DFT results

r2SCAN predicts that Ho1 Pt1 (Cmcm) (remark: 4f levels left out) has a calculated band gap of 0.0 eV.
r2SCAN+rVV10 predicts that Mg1 P4 (P21/c) has a calculated density of 2.52 g cm⁻³ and a cohesive energy of 3.60 eV/atom. In the lab, it shows a density of 2.56 g/cm³ (CdP4 type, powder, directly measured density).
r2SCAN gives As1 F2 La2 (P-3m1) a calculated density of 5.98 g cm⁻³, an energy relative to the most stable decomposition products of 47 meV atom⁻¹, a cohesive energy of 5.59 eV/atom and a D(EF) of 0.55 per eV per atom.
r2SCAN+rVV10 gives La6SnTe7 (P-1) a net magnetization of 0.0 μ_B/atom.
r2SCAN gives Nd4 O9 Sm2 (C2/m) a heat of formation of -3.6 eV/atom.
r2SCAN predicts that Co5 Mn1 Pt4 (Cmcm) has a maximum on-site magnetic moment of 3.76 μ_B, a μ_0M_s of 1.33 T, an absolute spin polarisation at the Fermi level of 49 % and a magnetic energy difference ΔE = E_other − EFM (lowest-energy other order) of 71 meV per magnetic atom.
r2SCAN predicts that Ag4Hg4V3O12(AsO4) (P2) has a calculated density of 7.05 g cm⁻³, an energy relative to the most stable decomposition products of 2 meV atom⁻¹ and a cohesive energy of 4.01 eV/atom.
r2SCAN+rVV10 predicts that Cd1 Mg1 Sb2 Sr3 Te2 (P3m1) has a heat of formation of -1.3 eV/atom.
r2SCAN gives Co1 Mo1 Ni2 (Pmmn) an incompressibility of 238 GPa.
RPBE gives the (110) face of chalcopyrite CuInS2 a RPBE adsorption energy of NH3 of -0.79 eV.
r2SCAN+rVV10 gives I1 Pb1 Sb1 Se1 Te1 (R-3m) an incompressibility of 26 GPa.
r2SCAN predicts that the (10-1) face of Ga1 Pd2 Si1 (P21) has a work function Φ of 4.8 eV.
r2SCAN gives the (100) surface of RbScO2 (I-42d) a surface energy γ of 1.1 J m-2.
r2SCAN predicts that As3 Bi2 O12 Sb3 (Pc) has a heat of formation of -1.3 eV/atom.
r2SCAN gives Cu5CdV2O12 (Pn-3) a net magnetization of 0.1 μ_B/atom.
r2SCAN+rVV10 gives Tl3AsS3 (R3m) a net magnetization of 0.0 μ_B/atom.
r2SCAN+U predicts that As1 Cr1 O3 (Pnma) has a calculated density of 5.50 g cm⁻³ and an energy relative to the most stable decomposition products of 139 meV atom⁻¹.
r2SCAN gives O16 Rh8 Sr3 (Pmm2) a calculated density of 5.99 g cm⁻³, an energy relative to the most stable decomposition products of 31 meV atom⁻¹ and a cohesive energy of 4.93 eV/atom.
r2SCAN+U+rVV10 gives trippkeite CuAs2O4 a heat of formation of -1.2 eV/atom.
r2SCAN predicts that the (011) face of Mo2 P1 (Pnma) has a surface energy γ of 2.1 J m-2.
r2SCAN gives Si3 Te1 Zr2 (Cmcm) a heat of formation of -0.8 eV/atom.
HSE06 predicts that Al1 F1 O1 (Pmn21) has a calculated direct band gap of 6.47 eV.
r2SCAN predicts that Cs1 Pd4 Se1 Te1 (Amm2) has an incompressibility of 41 GPa.
r2SCAN predicts that Ti2Ag3C (P-3m1) has a mean atomic volume of 15 A^3/atom.
r2SCAN predicts that C24 Ca11 Zr1 (C2/m) has an electronic dielectric permittivity εel (r2SCAN meta-GGA) of 5.94.
the study of adsorption in HSE06 (starting from r2SCAN's structures) predicts that the (001) face of Li8 Te12 Th3 Zr1 (P2) has an E_ads of CO (HSE06) of -0.30 eV.
r2SCAN+rVV10 gives the (310) face of Y2ZnSe4 spinel a surface energy γ of 0.7 J m-2.
r2SCAN, against HSE06's band edges predicts that an interstitial Cl atom in N9 P1 Ra1 Si5 (Cc) has a donor energy level below the bottom of the conduction band of 2.80 eV, a deepest defect level measured from the nearest band edge of 2.54 eV and an acceptor level above the VBM of 2.54 eV.
r2SCAN+rVV10 predicts that CuAu-type InGaP2 has a shear elastic modulus of 43 GPa and an elastic modulus of 110 GPa.
r2SCAN+rVV10 predicts that Ca2 Co6 K1 Mg2 Si6 Y2 (I4/mmm) has an incompressibility of 55 GPa.
r2SCAN gives the (110) surface of SnNb2O6 (C2/c) a surface energy γ of 0.7 J m-2.
r2SCAN+rVV10 predicts that Bi1 La1 Sr1 Te1 (P4/mmm) has a calculated density of 6.39 g cm⁻³, an energy relative to the most stable decomposition products of 41 meV atom⁻¹ and a cohesive energy of 4.44 eV/atom.